First-principles data

formula & symmetry & experiment & functional & remark & formation energy from the elements [eV atom⁻¹] \\
\hline
SrCaTiSnO6 & No. 82 & - & DFT-PBE & - & -2.7 \\
SnWO5 & No. 26 & - & rev-vdW-DF2 & - & -1.8 \\
L11 PtCo & R-3m & PtCo (P4/mmm): formation enthalpy -26.8 kJ/mol (ordered) & DFT-r2SCAN & not the ground state; doubtful: it includes the strain energy of another functional's geometry & 0.0 \\
Ni3Cu3Sn2 & No. 25 & - & DFT (LDA) & - & -0.1 \\
NbTi3Si4 & Pm & - & WC & doubtful: it includes the strain energy of another functional's geometry & -0.8 \\
Ti3MoSi8 & C222 & - & SCAN & doubtful: it includes the strain energy of another functional's geometry & -0.5 \\
SnGe2Sb2Te6 & No. 160 & - & r2SCAN+rVV10 & - & -0.1 \\
GaAl11 & Amm2 & - & DFT-PBEsol & - & 0.0 \\
luzonite-type InGa3P4 & P-43m & - & DFT (LDA) & - & -0.4 \\
CeNi4Ge & Cmmm & - & optB86b-vdW & doubtful: it includes the strain energy of another functional's geometry & -0.5 \\
InTe3 & No. 160 & - & DFT-PBEsol & - & 0.0 \\
MgGeSi2P4 & I-4 & - & DFT-r2SCAN & doubtful: it includes the strain energy of another functional's geometry & -0.2 \\